{"formula": "CsCl-type AgMg", "observed": "formation enthalpy -37 kJ/mol", "xc": "DFT-PBE", "heat of formation [eV per atom]": -0.25}
{"formula": "Cs2CaSnO4", "sg": "Pca21", "xc": "DFT-r2SCAN", "heat of formation [eV per atom]": -2.06}
{"formula": "pyrite-type PtP2", "sg": "Pa-3", "xc": "DFT-r2SCAN", "heat of formation [eV per atom]": -0.79}
{"formula": "GaSCl", "sg": "Pnma", "xc": "r²SCAN+rVV10", "heat of formation [eV per atom]": -1.05}